{"formula": "α-Al₂O₃", "sg": "R3̄c, no. 167", "case": "Al-site Ta, q = +2, without phonon-carrier scattering, orientational average", "xc": "HSE06 (partly with r2SCAN force constants) + T-matrix and Boltzmann transport", "remark": "the same calculation in r2SCAN missed its lab check on dopants that give free carriers; the defect's scattering is probably a little low; may not be converged in the phonon mesh", "defect density required to reduce the lattice thermal conductivity by 10% at 300 K [cm⁻³]": 1.3e+19, "defect density required to reduce the lattice thermal conductivity by 50% at 300 K [cm⁻³]": 2.3e+20}
{"formula": "3C-CSi", "case": "Si-site In, charge state -1, free-carrier scattering neglected", "xc": "PBEsol (partly with r2SCAN force constants) + T-matrix and Boltzmann transport", "remark": "the same calculation in r2SCAN missed its lab check on dopants that give free carriers; the defect's scattering is probably a little low; may not be converged in the phonon mesh; from a small supercell, whose images affect the defect strongly", "defect density required to reduce the lattice thermal conductivity by 10% at 300 K [cm⁻³]": 1.5e+18, "defect density required to reduce the lattice thermal conductivity by 50% at 300 K [cm⁻³]": 5.3e+19}
{"formula": "cassiterite (O₂Sn)", "case": "O-site H, q = +1, without phonon-carrier scattering, orientational average", "xc": "r2SCAN + T-matrix and Boltzmann transport", "remark": "this method missed its lab check on dopants that give free carriers; the defect's scattering is probably a little low; rough, as a distortion around the defect is nearly unstable", "defect density required to reduce the lattice thermal conductivity by 10% at 300 K [cm⁻³]": 1.5e+19, "defect density required to reduce the lattice thermal conductivity by 50% at 300 K [cm⁻³]": 2.5e+20}
{"formula": "diamond cubic Si", "sg": "Fd3̄m, no. 227", "case": "substitutional Er, charge state +1, off-center Er, free-carrier scattering neglected", "xc": "r2SCAN + T-matrix and Boltzmann transport", "remark": "this method missed its lab check on dopants that give free carriers; rough, as its electronic state depends on the k-points; sensitive to a small gap between the defect's levels", "defect density required to reduce the lattice thermal conductivity by 10% at 300 K [cm⁻³]": 1e+18, "defect density required to reduce the lattice thermal conductivity by 50% at 300 K [cm⁻³]": 2.5e+19}
{"formula": "ZnInGaO4", "sg": "R3m", "case": "La on Zn's site, ordered model, charge +1, no free-carrier scattering, averaged over directions", "xc": "r2SCAN + T-matrix and Boltzmann transport", "remark": "this method missed its lab check on dopants that give free carriers; the defect's scattering is probably a little low; the real, disordered material conducts heat much less well", "defect density required to reduce the lattice thermal conductivity by 10% at 300 K [cm⁻³]": 6.3e+18, "defect density required to reduce the lattice thermal conductivity by 50% at 300 K [cm⁻³]": 1.7e+20}
{"formula": "wurtzite AlN", "case": "Al-site As, neutral charge state, isotropic average", "xc": "PBEsol (partly with r2SCAN force constants) + T-matrix and Boltzmann transport", "remark": "the same calculation in r2SCAN missed its lab check", "defect density required to reduce the lattice thermal conductivity by 10% at 300 K [cm⁻³]": 2.2e+18, "defect density required to reduce the lattice thermal conductivity by 50% at 300 K [cm⁻³]": 4e+19}
{"formula": "C", "sg": "Fd3̄m, no. 227", "case": "substitutional Fe, zero net charge", "xc": "HSE06 (partly with r2SCAN force constants) + T-matrix and Boltzmann transport", "remark": "the same calculation in r2SCAN missed its lab check; from a small supercell, whose images affect the defect strongly", "defect density required to reduce the lattice thermal conductivity by 10% at 300 K [cm⁻³]": 1.4e+18, "defect density required to reduce the lattice thermal conductivity by 50% at 300 K [cm⁻³]": 2.4e+19}
{"formula": "c-BP", "case": "Si in an interstitial position, charge state +2, free-carrier scattering neglected", "xc": "r2SCAN + T-matrix and Boltzmann transport", "remark": "this method missed its lab check on dopants that give free carriers", "defect density required to reduce the lattice thermal conductivity by 10% at 300 K [cm⁻³]": 3.1e+18, "defect density required to reduce the lattice thermal conductivity by 50% at 300 K [cm⁻³]": 5.7e+19}
{"formula": "zinc-blende AlAs", "case": "Al-site Fe, charge-neutral, N↑ − N↓ = 5", "xc": "r2SCAN + T-matrix and Boltzmann transport", "remark": "this method missed its lab check; leaves out scattering by the defect's spin or reorientation", "defect density required to reduce the lattice thermal conductivity by 10% at 300 K [cm⁻³]": 9e+18, "defect density required to reduce the lattice thermal conductivity by 50% at 300 K [cm⁻³]": 1.3e+20}
{"formula": "zinc-blende GaP", "sg": "F4̄3m, no. 216", "case": "Ga-site Ta, charge-neutral, N↑ − N↓ = 2", "xc": "HSE06 (partly with r2SCAN force constants) + T-matrix and Boltzmann transport", "remark": "the same calculation in r2SCAN missed its lab check; leaves out scattering by the defect's spin or reorientation; from a small supercell, whose images affect the defect strongly", "defect density required to reduce the lattice thermal conductivity by 10% at 300 K [cm⁻³]": 1.3e+18, "defect density required to reduce the lattice thermal conductivity by 50% at 300 K [cm⁻³]": 2.8e+19}
{"formula": "diamond-cubic Ge", "sg": "Fd-3m", "case": "Ta on Ge's site, charge -1, 2 unpaired electrons, no free-carrier scattering", "xc": "PBEsol (partly with r2SCAN force constants) + T-matrix and Boltzmann transport", "remark": "the same calculation in r2SCAN missed its lab check on dopants that give free carriers; leaves out scattering by the defect's spin or reorientation; from a small supercell, whose images affect the defect strongly; the host's gap nearly or wholly closes in this functional; sensitive to a small gap between the defect's levels", "defect density required to reduce the lattice thermal conductivity by 10% at 300 K [cm⁻³]": 5.3e+18, "defect density required to reduce the lattice thermal conductivity by 50% at 300 K [cm⁻³]": 1.2e+20}
{"formula": "zinc-blende GeSi", "sg": "F4̄3m, no. 216", "case": "Zn in an interstitial position, ordered cell, neutral defect", "xc": "PBEsol (partly with r2SCAN force constants) + T-matrix and Boltzmann transport", "remark": "the same calculation in r2SCAN missed its lab check; from a small supercell, whose images affect the defect strongly; the real, disordered material conducts heat much less well", "defect density required to reduce the lattice thermal conductivity by 10% at 300 K [cm⁻³]": 3.1e+18, "defect density required to reduce the lattice thermal conductivity by 50% at 300 K [cm⁻³]": 6.3e+19}
{"formula": "cubic AsB", "case": "B-site Cr, charge-neutral, N↑ − N↓ = 3", "xc": "r2SCAN + T-matrix and Boltzmann transport", "remark": "this method missed its lab check; leaves out scattering by the defect's spin or reorientation; rough, as an atom is too loosely held to be harmonic", "defect density required to reduce the lattice thermal conductivity by 10% at 300 K [cm⁻³]": 2.7e+17, "defect density required to reduce the lattice thermal conductivity by 50% at 300 K [cm⁻³]": 3.1e+18}
{"formula": "bixbyite In₂O₃", "case": "F in an interstitial position, charge state -1, free-carrier scattering neglected", "xc": "HSE06 (partly with r2SCAN force constants) + T-matrix and Boltzmann transport", "remark": "the same calculation in r2SCAN missed its lab check on dopants that give free carriers; the defect's scattering is probably a little low", "defect density required to reduce the lattice thermal conductivity by 10% at 300 K [cm⁻³]": 1.9e+20}
{"formula": "zinc-blende InP", "case": "In-site Ca, charge state -1, free-carrier scattering neglected", "xc": "r2SCAN + T-matrix and Boltzmann transport", "remark": "this method missed its lab check on dopants that give free carriers; the defect's scattering is probably a little low", "defect density required to reduce the lattice thermal conductivity by 10% at 300 K [cm⁻³]": 1.7e+18, "defect density required to reduce the lattice thermal conductivity by 50% at 300 K [cm⁻³]": 3.1e+19}